DFT results

crystal & space group & case & theory & remark & result \\
\hline
nonpolar o-phase (Pbcn) ZrO$_{2}$ (110) film with 3 layers of metal ions and vacuum on both sides & - & indices based on a 5.0 × 5.6 × 5.2 Å unit cell, bare surfaces & r²SCAN+rVV10 & not checked against measurements; the Pbcn crystal isn't quite a minimum; it may have no barrier to the lower form; only metastable & specific surface energy (mean of both faces) 1.64 J m-2; excess energy over the monoclinic bulk crystal (space group P21/c) 810.8 meV per cation; E$_{rel}$ with respect to the lowest minimum located for this film 12 meV per cation; size of the vacuum-level shift from one face to the other 0.01 eV \\
free-standing (101) slab of polar orthorhombic (Pca21) Hf$_{0.5}$Zr$_{0.5}$O$_{2}$ with 6 cation layers & - & polar axis along c, alternating Hf and Zr planes, 3 H$_{2}$O adsorbed on each surface and 1 H⁺ transferred from the positive to the negative surface per 37 Å² cell & r²SCAN on r²SCAN+rVV10 geometries & not checked against measurements & specific surface energy (mean of both faces, relative to the crystal and free H2O at 0 K) -0.15 J m-2; total energy referenced to the bulk monoclinic (P21/c) crystal and isolated H$_{2}$O molecules at T = 0 K -2.4 meV per cation; energy of the uncleaved crystal above the bulk monoclinic phase (space group P21/c) 54.6 meV per cation; energy change per cell on H$_{2}$O uptake, relative to the bare film (negative if favourable) -9.248 eV \\
free-standing HfO$_{2}$ slab (parent phase: tetragonal P42/nmc, orientation: (110), cation layers: 6) & - & indices for (a, b, c) = (3.6, 3.6, 5.2) Å, 1 H$_{2}$O(ads) per 26 Å² on each side & one-shot HSE06 on r²SCAN+rVV10 orbitals and geometries & the same calculation in r2SCAN+rVV10 missed its lab check; it may have no barrier to the lower form; only metastable & specific surface energy (mean of both faces, relative to the crystal and free H2O at 0 K) 0.77 J m-2 \\
titanium(III) nitride (501) surface & Fm-3m & stepped surface with (100) terraces, unreconstructed & RPBE on rescaled PBEsol geometries & not checked against measurements & specific surface energy 1.31 J m-2 \\
a free-standing (001) film of 2 cation layers cut from anatase (I41/amd) TiO2 & - & bare & LDA on r²SCAN+rVV10 geometries & not checked against measurements & specific surface energy (mean of both faces) 1.31 J m-2; size of the vacuum-level shift from one face to the other 0.00 eV \\
Ir & Fm-3m & (354) surface, unreconstructed, vicinal to (111) & r²SCAN+rVV10 on rescaled PBEsol geometries & not checked against measurements & specific surface energy 3.25 J m-2 \\
a free-standing (10-10) film of 6 cation layers cut from wurtzite (P63mc) ZnO & - & 2×1 cell, with 3 HF taken up on each face per 34 Å² cell & r²SCAN on r²SCAN+rVV10 geometries & not checked against measurements & specific surface energy (mean of both faces, relative to the crystal and free HF at 0 K) -0.81 J m-2; energy above the bulk hexagonal wurtzite phase (P63mc) plus free HF at 0 K -140.9 meV per cation; binding energy per adsorbed HF relative to the pristine film (negative for favorable binding) -1.345 eV \\
freestanding corundum-type Al$_{2}$O$_{3}$ (α phase, R-3c) nanosheet with (01-12) faces and a thickness of 8 cation layers & - & indices for (a, b, c) = (4.8, 4.8, 13.0) Å, 2 HF(ads) per 24 Å² on each side & one-shot HSE06 on r²SCAN+rVV10 orbitals and geometries & not checked against measurements & specific surface energy (mean of both faces, relative to the crystal and free HF at 0 K) -0.72 J m-2; ΔE vs. bulk α phase (R-3c) + free HF at 0 K -136.6 meV per cation; binding energy per adsorbed HF relative to the pristine film (negative for favorable binding) -1.913 eV \\
HfSi & Pnma & (101) surface, outer planes as cut: Hf/Si/Si/Si at depths of 0.0/0.1/0.4/1.2 Å, axes: 6.9 × 3.8 × 5.2 Å & optB88-vdW//rev-vdW-DF2 & not checked against measurements & specific surface energy (at mid-range chemical potentials) 1.85 J m-2 \\
cobalt monosilicide (310) surface & P2$_{1}$3 & outer planes as cut: Si/Co/Co/Si at depths of 0.0/0.1/0.2/0.3 Å & r²SCAN+rVV10//rev-vdW-DF2 & not checked against measurements & specific surface energy 2.42 J m-2 \\
nickel disilicide (553) surface & - & fluorite structure, unreconstructed, stoichiometric, vicinal to (111), terraces terminated by a complete Si-Ni-Si trilayer, most stable edge termination in PBEsol at mid-range chemical potentials, lowest-coordinated atom 6-fold Ni & LDA on rescaled PBEsol geometries & not checked against measurements & specific surface energy 1.37 J m-2 \\
free-standing (0001) film of 9 cation layers cut from layered hexagonal (P63/mmc) AlN & - & indices based on a 3.3 × 3.3 × 4.1 Å unit cell, bare surfaces & PBEsol on r²SCAN+rVV10 geometries & not checked against measurements & specific surface energy (mean of both faces) 0.95 J m-2; E − E$_{bulk}$(wurtzite, P63mc) 307.6 meV per cation; energy of the crystal that it was cut from relative to the bulk wurtzite (P63mc) phase 183.6 meV per cation; size of the vacuum-level shift from one face to the other 0.00 eV \\
a free-standing (001) film of 5 cation layers cut from rutile (P42/mnm) SnO2 & - & bare & LDA on r²SCAN+rVV10 geometries & not checked against measurements & specific surface energy (mean of both faces) 2.31 J m-2; ΔE vs. bulk rutile (P42/mnm) 1299.7 meV per cation; size of the vacuum-level shift from one face to the other 0.00 eV \\
niobium disilicide (10-11) surface & P6$_{4}$22 & outer planes as cut: Si/Si/Si/NbSi at depths of 0.0/0.1/0.7/1.2 Å & RPBE//rev-vdW-DF2 & not checked against measurements & specific surface energy (at mid-range chemical potentials) 1.85 J m-2 \\
rhodium monosilicide (110) surface & Pnma & outer planes as cut: Si/Si/Rh/Rh at depths of 0.0/0.4/0.8/0.9 Å, axes: 5.6 × 3.1 × 6.4 Å & r²SCAN+rVV10//rev-vdW-DF2 & not checked against measurements & specific surface energy (at mid-range chemical potentials) 2.23 J m-2 \\
copper dialuminide (100) surface & I4/mcm & outer planes as cut: Al2/Cu2/Al2/Al2 at depths of 0.0/1.0/1.9/3.0 Å, axes: 6.0 × 6.0 × 4.9 Å & RPBE//rev-vdW-DF2 & not checked against measurements & specific surface energy 1.23 J m-2 \\
free-standing rutile (P42/mnm) GeO$_{2}$(110) slab with 4 cation layers & - & 1:1 replacement of oxygen by NH, 2 per side in a 36 Å² (2×1) cell & r²SCAN+rVV10 & not checked against measurements & specific surface energy (mean of both faces, relative to the crystal and free NH3 and H2O at 0 K) 1.56 J m-2; energy relative to the bulk rutile (P42/mnm) phase and free NH3 and H2O at 0 K 434.7 meV per cation; surface functionalization energy per O replaced by NH (from the bare film, reactant NH$_{3}$, byproduct H$_{2}$O, negative if downhill) 0.149 eV \\